Simulation summary

Within DFT (r2SCAN), S on O's site next to a vacancy of Si in α-quartz SiO2 (P3221) (charge +2, atom: O with 1 S at 1.57 Å and 1 Si at 1.71 Å, 1.5 Å from the defect) is found to have a Bader charge of O (ground state) of -1.39 e and a change in the Bader charge of O (from the perfect crystal) of 0.23 e.
Within RPBE//rev-vdW-DF2, RhCl(PF₃) adsorbed on the Al/Rh termination of RhAl(110) (remark: the same calculation in rev-vdW-DF2 missed its lab check; some starts fell apart, so it may be short-lived) is found to have a formation energy (against Rh(s), HCl(g), HF(g), PH3(g) and H2(g)) of -2.44 eV.
A free-standing [100] nanowire (d = 1.19 nm) of nickel monosilicide (NiSi) (Pnma) (48 atoms/cell, cell formula Ni₂₄Si₂₄) was studied in PBEsol on rescaled r2SCAN geometries (remark: this method missed its lab check on elements' work functions), where its work function equals 4.76 eV.
A C atom (bonded to 3 H and C) of intact adsorbed EtCOOH on (2×2)-O/Ru(0001) (0.25 ML, hcp hollow) (areal coverage of 0.99 per square nanometer) was studied in r2SCAN ΔSCF on r2SCAN+rVV10 geometries (remark: not checked against measurements), where its initial-state part of the C 1s shift (relative to C bonded to 3 H and C in gaseous EtCOOH, after adding the adsorbate-free surface's work function) equals 0.83 eV.
Within harmonic transition-state theory on RPBE//rev-vdW-DF2, CHC(a) → CH(a) + C(a) on a tetragonal MoSi₂(112) slab terminated by Si (remark: a much lower path may exist) is found to have a log10 of the forward rate constant in s⁻¹ (200 °C) of -9.1, a log10 of the forward rate constant in s⁻¹ (300 °C) of -5.2 and a log10 of the forward rate constant in s⁻¹ (400 °C) of -2.4.
Within ωB97M-V//r2SCAN+rVV10, the etch step *Hf + *OH + HBr(g) → *Hf-Br + H2O(g) (HBr turning OH into H2O) on aminated monoclinic-phase HfO₂(001) whose surface holds 3.8 bridging NH₂ and 3.8 bridging OH per nm² (cell area 1.06 nm²) (remark: not checked against measurements; the surface is metastable, as it has a lower form) is found to have an adsorption energy before reaction (negative if bound) of -0.23 eV.
single Hf adatom on a free-standing pristine InSe monolayer was studied in r2SCAN+rVV10 (remark: this method missed its lab check; the atom pulls one of the sheet's from its place; a lower state that displaces an atom of the sheet isn't counted), where its binding energy (at its deepest site, against the free atom, positive if bound) equals 4.65 eV and its energy relative to bulk Hf (at its deepest site) equals 2.04 eV.
gaseous SbF3 (name: antimony trifluoride) was studied in ωB97M-V//ωB97X-D3(BJ), where its F 2p share of the orbital emptied by vertical ionization equals 46 %, its Sb 5s share of the orbital emptied by vertical ionization equals 32 %, its Sb 5p share of the orbital emptied by vertical ionization equals 20 % and its root-mean-square radius of the orbital emptied by vertical ionization equals 1.7 Å.
Ruddlesden-Popper Sr2TiO4 with 2 Al for Ti and 1 O vacancy in 4 formula units (lowest arrangement found, stress-free, space group Cmmm) was studied in r2SCAN+rVV10 (remark: not checked against measurements), where its share of O in the valence band edge equals 0.95, its share of Sr in the valence band edge equals 0.05 and its share of Ti in the conduction band edge equals 0.95.
the reaction 3 Ir(C2H4)2Cp(g) + 5/2 Si2H6(g) → Ir3Si5(s) + 3 CpH(g) + 6 C2H4(g) + 6 H2(g) was studied in RPBE//rev-vdW-DF2 (remark: this method missed its lab check, putting depositions too far uphill), where its electronic reaction energy equals -6.13 eV, its reaction free energy with each gas at 1 bar (200 °C) equals -12.30 eV, its reaction free energy with each gas at 1 bar (300 °C) equals -13.50 eV and its reaction free energy with each gas at 1 bar (400 °C) equals -14.69 eV.
one He atom on free-standing pristine monolayer InSe was studied in rev-vdW-DF2 on r2SCAN+rVV10 geometries (remark: r2SCAN+rVV10 missed its lab check on the few such cases measured; partly strain, at r2SCAN+rVV10's lattice constant), where its energy relative to the free gas (at the transition state for passing through) equals 1.35 eV, its barrier to pass through the sheet from its physisorption well equals 1.36 eV and its barrier from its well within the opening to the highest point of its way through equals 0.78 eV.
the reaction CH3O* → HCHO* + H* on Si-terminated ZrSi2(021) (axes c < a < b) was studied in optB88-vdW//rev-vdW-DF2 (remark: the same calculation in rev-vdW-DF2 missed its lab check), where its activation barrier from the adsorbed reactant equals 1.70 eV.
the gas-phase dissociative electron attachment e⁻ + GaCl2(OPh) → GaCl(OPh) + Cl⁻ was studied in ωB97M-V//ωB97X-D3(BJ) (remark: not checked against measurements), where its thermochemical threshold energy at 0 K equals 0.57 eV.
polar orthorhombic (Pca21) HfO2 with Gd on 6.25% of the cation sites and compensating vacancies on 1.56% of the O sites ((111) film at +1% biaxial strain, one quasi-random Hf30Gd2O63 cell, single domain, axis 1 the long one and 3 along the polarization as counted from fluorite) was studied in r2SCAN+rVV10 (remark: not checked against measurements), where its piezoelectric constant d33,f of a clamped film (along its normal) equals -1.46 pm/V.
Within ωB97M-V//ωB97X-D3(BJ), the gas-phase dissociative electron attachment e⁻ + SnMe3(NSi2H6) → SnMe3 + NSi2H6⁻ (remark: not checked against measurements) is found to have a thermochemical threshold energy at 0 K of 0.80 eV.
the gas-phase reaction SiH3N(CH3)2 → SiHN(CH3)2 + H2 was studied in transition-state theory on ωB97M(2)//PBE0-D3(BJ) with Lindemann falloff (remark: the same calculation in ωB97M-V missed its lab check on main-group rates), where its log10 of the rate constant in s⁻¹ (300 °C, in 100 Pa of N2) equals -10.6.
Within PBEsol on r2SCAN+rVV10 geometries, a freestanding Hf₀.₅Zr₀.₅O₂ membrane with (001) faces and 6 cation layers, derived from the polar oIII polymorph (Pca2_1) (polar axis c, Hf and Zr in alternate planes, with 2 × (OH⁻ added on the positive face and H⁺ added on the negative face) per 26 Å² cell, faces named by its polarization as cut) (remark: not checked against measurements) is found to have an energy of the crystal that it was cut from relative to the bulk monoclinic (P21/c) phase of 55.8 meV per cation.
Within hybrid DFT (HSE06), one hydrogen atom at an oxygen vacancy site in a-InGaZnO₄ (cooling rate of 270 K/ps) (site-averaged (3 sites) with 2 In + 1 Ga in the surrounding shell) (remark: a learned potential made the glass; not checked against measurements; in r2SCAN it would probably ionise first at some sites) is found to have a lowest single-hop barrier (charge +1, from H on metal to a hydroxyl) of 1.37 eV.
the reaction Mo((CH3)3CN)2(N(CH3)2)2* → Mo((CH3)3CN)2(N(CH3)2)* + N(CH3)2* on Mo(110) precovered with 9.1 O per nm² (1.75 nm² cell) was studied in harmonic transition-state theory on rev-vdW-DF2 (remark: this method missed its lab check on clean surfaces' barriers; the saddle has no imaginary mode on a rigid slab; may be too fast, as any rise to the separated fragments isn't counted), where its log10 of the reaction probability per collision from the gas (300 °C, if the layer doesn't block it) equals 0.0.
ML CuInP₂S₆ (CuInP₂S₆ prototype) (biaxial strain ε = +4%, optimized from a polar starting geometry, P↑) was studied in DFT (LDA) (remark: not checked against measurements), where its lattice constant equals 6.225 Å, its thickness between its outer atomic planes equals 3.28 Å, its out-of-plane 2D polarization (positive upward) equals 3.860 pC/m, its electrostatic potential step (vacuum above minus below) equals 0.436 V and its mean in-plane 2D stress (positive if tensile) equals 3.07 N/m.
Within CCSD(T)//ωB97X-D3(BJ), the gas-phase dissociation LiBr → Li + Br (remark: not checked against measurements) is found to have a bond dissociation energy at 0 K of 4.20 eV.
a free-standing (100) film of 6 cation layers cut from antipolar orthorhombic (Pbca) ZrO2 (indexed on a 10.1 × 5.3 × 5.1 Å cell, at +1.5% biaxial strain, bare) was studied in r2SCAN+rVV10 (remark: not checked against measurements), where its mean bond length of O bound to 2 cations (at the surface) equals 1.98 Å, its mean Bader charge of O bound to 2 cations (at the surface) equals -1.22 e, its mean bond length of O bound to 4 cations (at the surface) equals 2.25 Å and its mean Bader charge of O bound to 4 cations (at the surface) equals -1.38 e.
Within ωB97M-V//ωB97X-D3(BJ), the gas-phase dissociative ionization e⁻ + Al(EtCp)Me2 → AlMe2⁺ + EtCp + 2 e⁻ (remark: not checked against measurements) is found to have a thermochemical threshold energy at 0 K of 9.48 eV.
Within ωB97M-V/C-PCM//B3LYP-D4, the aqueous cleavage of the Si-N bond of Si(OH)2-NH in the ring Si(OH)2NH(SiH2NH)2 (a cluster model of silicon nitride) by F⁻ (3 further explicit waters, etchant at 1 mol/L, associative path) (remark: this method missed its lab check; ωB97M-V's Si-N barriers are far below those from measured etch rates) is found to have a Gibbs energy barrier at 25 °C (largest rise from the reactants or any minimum reached first) of 63.7 kJ/mol and a log10 of the Eyring rate per bond in s⁻¹ (25 °C, 1 mol/L of etchant) of 1.6.